zinc monoxide, substitutional Li impurity at the Zn site neighboring an O vacancy, charge 0, spin 1/2, about Cs symmetry, nucleus: Li with 3 O at 1.88 Å, part of the defect, 3.56 Å from the atom with the most spin by PBEsol on HSE06 geometries (remark: this charge is never the stable one) → isotropic hyperfine constant a(⁷Li) 1.76 MHz, anisotropic ⁷Li hyperfine constant b (A∥ = a + 2b) 0.76 MHz, nuclear quadrupole coupling constant of lithium-7 -0.39 MHz, integrated spin magnetization in the atom's Voronoi volume 0.038 electrons